Simulation summary

[r²SCAN] monoclinic calcium pyrotantalate (Ca₂Ta₂O₇) (P2₁, #4): formation energy = -3.33 eV per atom
[r2SCAN+rVV10] Cu2InBS4 (I-4): modulus of rigidity = 39 GPa, elastic modulus = 103 GPa
[r2SCAN+rVV10] tetragonal Ba₃Ge₄Te (I4/mcm, #140): density = 5.20 g/cc, cohesive energy Ec = 4.16 eV per atom
[r2SCAN+rVV10] orthorhombic Sr₃BSbN₂ (Pnma, #62): formation energy = -1.27 eV per atom
[r²SCAN] orthorhombic RbB₄CN₃ (Cmcm, #63): density = 2.36 g/cc, energy relative to the most stable decomposition products = 1 meV atom⁻¹, cohesive energy Ec = 6.27 eV per atom
[r²SCAN] triclinic PdIn₁₄Ge₆S₂₈ (P1̄, #2), (001) surface: IP = 5.46 eV
[HSE] orthorhombic MgCd₂O₃ (Immm, #71): theoretical direct band gap = 2.46 eV, theoretical energy gap including spin-orbit interaction = 1.77 eV
[r²SCAN] rhombohedral SrLa₂Y₅NiBi₆S₂ (R3m, #160), (101̄16) surface (remark: on the Ni side of (1 0 −1 16), with the saddle 0.61 eV below the gas): r2SCAN activation energy for H₂ dissociation from the gas phase = 0 eV
[the study of doping limits (r2SCAN, against HSE06's band edges)] Lu6Ge4O17 (P2/c): upper limit of the Fermi level under n-type doping, measured down from the CBM = 1.17 eV, p-type Fermi level limit above Ev = 0.99 eV
[r2SCAN+rVV10] monoclinic plutonyl sulfate (PuO₂(SO₄)) (C2/m, #12): formation energy = -2.12 eV per atom
[r²SCAN] RbY12Ge10Te2 (Cmmm): formation energy = -1.03 eV per atom
[r²SCAN] orthorhombic TiGeO₄ (Cmmm, #65): density = 5.13 g/cc, energy relative to the most stable decomposition products = 14 meV atom⁻¹